DFT results

With DFT (r2SCAN), we obtain for the (010) facet of AsBaSb [No. 11] (4.3 Å thin film) a work function of 3.85 eV.
Calculations on Sn3Ge4 [P-1] with DFT (r2SCAN) yield a lattice constant a of 4.290 Å, a lattice constant b of 7.424 Å and a lattice constant c of 12.88 Å.
With rev-vdW-DF2, we obtain for a Hf atom occupying a Zr lattice site (HfZr) in zirconium nickel phosphide (ZrNi4P2) [No. 136] (1 in every 4 substituted) (remark: doubtful: the average over energy may be far from the value at the Fermi level itself, and can even change the other way) a density of states within about 0.4 eV of the Fermi level of 0.700 states/eV per atom.
Calculations on the (001) facet of yttrium copper phosphide (YCu4P2) [No. 136] (7.5 Å thin film) with hybrid DFT (HSE06) yield a density of states within about 0.2 eV of the Fermi level of 0.204 states/eV per atom.
Calculations on a S atom occupying an O lattice site (SO) (next to 1 Ge and 2 Ti) in ordered Hf0.5Ti0.5GeO4 [No. 47] (dopant: S, 6.25%) with hybrid DFT (HSE06) yield a calculated widest gap near the Fermi level of 2.027 eV and a calculated gap between filled and empty levels of 2.027 eV.
Calculations on a neutral Al interstitial in HfCrAlC [P-6m2] (32-atom cell, from the pure elements) with DFT (r2SCAN) yield a defect formation energy of 0.81 eV.
With PBEsol+DMFT, we obtain for C substituting for N (site 5 of 7) in Hf3Zr3TiN7 [I4mm] (14.3% C) a largest lasting moment of a d shell in the paramagnet of 0.143 μB and a largest instantaneous moment of a d shell of 1.424 μB.
Calculations on ordered Cs0.5Rb0.5BrF [No. 63] with r2SCAN+D4 yield a volume of 28.6 Å³/atom.
Calculations on calcium rhodium germanide (CaRh2Ge2) [No. 129] with DFT (r2SCAN) yield a calculated band gap of 0.00 eV.
Calculations on a two-dimensional (2D) nanosheet of zirconium vanadium telluride (ZrVTe4) [No. 10] (2-layer) with TM (remark: doubtful) yield a density of states within about 0.2 eV of the Fermi level of 0.433 states/eV per atom and a spin polarisation near the Fermi level of 53.01 %.
Calculations on La2NiGaSi2 [Imm2] with DFT (r2SCAN) yield a density of states within about 0.2 eV of the Fermi level of 0.536 states/eV per atom.
Calculations on the (110) facet of intermetallic VNi [No. 123] (5.3 Å thin film) with DFT (LDA) yield a calculated band gap of 0.00 eV.
With r2SCAN+D3(BJ), we obtain for Te substituting for S (6-fold site) in ikunolite (Bi4S3) [R-3m] (1 in 12) a density of states within about 0.4 eV of the Fermi level of 0.179 states/eV per atom.
Calculations on the (010) facet of strontium tin selenide (Sr5SnSe6) [No. 12] (13.1 Å thin film) with DFT (PBEsol) yield an electron affinity of 1.84 eV.
Calculations on a Ge atom occupying a Sn lattice site (GeSn) in Sb4Se7Sn [No. 164] (1 in every 4 substituted) with DFT (LDA) yield a calculated gap between filled and empty levels of 0.093 eV.
Calculations on intermetallic NbCoPb [No. 216] with DFT (LDA) yield a mean electron mass of 1.27 m_e.